monoclinic hafnium(IV) oxide in P2_1/c, monoclinic, Sr substituting for Hf; DD-RSH-CAM (remark: a further charge may be stable); highest thermodynamically stable charge state 1 e
B-diniobium pentoxide in C2/c, monoclinic, Pt substituting for Nb; hybrid DFT (HSE06) (remark: a further charge may be stable); highest thermodynamically stable charge state 2 e
monoclinic diarsenic tritelluride, interstitial Mn; r2SCAN+rVV10 with HSE06 band edges (remark: a lower state may be missing; a further charge may be stable; this method missed its lab check); highest thermodynamically stable charge state 2 e; minimum stable charge q_min 0.00 e
cubic ordered Mg0.25Zn0.75Se in P-43m, cubic, Bi substituting for Mg, chemically ordered alloy; hybrid DFT (HSE06) (remark: a charge may not be stable; a further charge may be stable); highest thermodynamically stable charge state 1 e
tetragonal ordered In0.5Al0.5P in P-4m2, tetragonal, interstitial C; hybrid DFT (HSE06) (remark: a lower state may be missing; a charge may not be stable; this method missed its lab check); highest thermodynamically stable charge state 2 e
Co-for-Hf substitution in a freestanding 1T-phase HfSe2 monolayer; hybrid DFT (HSE06); q_max (stable charge states) 0.00 e; most negative thermodynamically stable charge -2 e
cubic zinc monosulfide, Re substituting for Zn; DD-RSH-CAM; highest thermodynamically stable charge state 3 e; minimum stable charge q_min -1 e
luzonite Ga0.75Al0.25As, interstitial H, chemically ordered alloy; r2SCAN with HSE06 band edges (remark: a lower state may be missing); highest thermodynamically stable charge state 1 e; minimum stable charge q_min -1 e
orthorhombic ordered Mg0.5Zn0.5O in Pmc2_1, orthorhombic, Pd substituting for Zn, chemically ordered alloy; DD-RSH-CAM; highest thermodynamically stable charge state 2 e; minimum stable charge q_min -1 e
alpha-MoO3 in Pnma, interstitial Ar; r2SCAN+rVV10 with HSE06 band edges (remark: a lower state may be missing; the carriers may be the host's own); highest thermodynamically stable charge state 2 e; minimum stable charge q_min 0.00 e
hexagonal lanthanum sesquioxide in P-3m1, trigonal, Al substituting for La; DD-RSH-CAM; highest thermodynamically stable charge state 3 e; minimum stable charge q_min -1 e
zinc-blende GaP in F-43m, Nb on Ga's site; r2SCAN with HSE06 band edges (remark: a charge may not be stable); highest thermodynamically stable charge state 2 e
zinc-blende GaSb in F-43m, Bi on Ga's site; r2SCAN+rVV10 with HSE06 band edges (remark: a charge may not be stable); highest thermodynamically stable charge state 2 e
triclinic ordered GeSe0.25S0.75 in P-1, triclinic, Si substituting for S, ordered-alloy cell, site 2i, Ge coordination number 3, mean interatomic distance to these Ge atoms 2.44 Å; r2SCAN+rVV10 with HSE06 band edges (remark: a further charge may be stable; a charge may not be stable); highest thermodynamically stable charge state 4 e
cubic ordered AlSb0.125As0.875 in F-43m, cubic, F substituting for As, site 24g of an ordered alloy, 4 Al neighbours, ⟨d⟩ = 2.47 Å; r2SCAN with HSE06 band edges; highest thermodynamically stable charge state 2 e; minimum stable charge q_min 0.00 e
B1 lead monosulfide, interstitial Cr; DD-RSH-CAM (remark: a lower state may be missing; a further charge may be stable; this method missed its lab check); highest thermodynamically stable charge state 2 e; minimum stable charge q_min 0.00 e
InAl3As4 in P-43m, Ca on In's site, an ordered alloy; hybrid DFT (HSE06) (remark: a further charge may be stable; not checked against measurements); highest thermodynamically stable charge state 0.00 e; minimum stable charge q_min -1 e
2H-molybdenum(IV) selenide in P6_3/mmc, hexagonal, Sr substituting for Mo; hybrid DFT (HSE06) (remark: a further charge may be stable); highest thermodynamically stable charge state 0.00 e
CdI2-type hafnium(IV) sulfide, Br substituting for S; hybrid DFT (HSE06) (remark: a further charge may be stable; this method missed its lab check); highest thermodynamically stable charge state 1 e; minimum stable charge q_min 0.00 e
rutile GeO2 in P42/mnm, interstitial Pd; hybrid DFT (HSE06) (remark: a further charge may be stable; a lower state may be missing; this method missed its lab check); highest thermodynamically stable charge state 4 e; minimum stable charge q_min 0.00 e
rhombohedral lithium metaniobate in R3c, rhombohedral, Sc substituting for Li; hybrid DFT (HSE06) (remark: a further charge may be stable); highest thermodynamically stable charge state 2 e; minimum stable charge q_min 0.00 e
rhombohedral Bi3SbTe6 in R-3m, rhombohedral, interstitial K, chemically ordered alloy; r2SCAN+rVV10 with HSE06 band edges (remark: a lower state may be missing; this method missed its lab check); highest thermodynamically stable charge state 1 e; minimum stable charge q_min 0.00 e
monoclinic WO3 (tungstia) in P2_1/c, monoclinic, interstitial Ni; DD-RSH-CAM (remark: a lower state may be missing; a further charge may be stable; this method missed its lab check); highest thermodynamically stable charge state 4 e; minimum stable charge q_min 0.00 e
GaAlSb2 in P-4m2, C on Ga's site, an ordered alloy; hybrid DFT (HSE06) (remark: this method missed its lab check); highest thermodynamically stable charge state 1 e; minimum stable charge q_min -1 e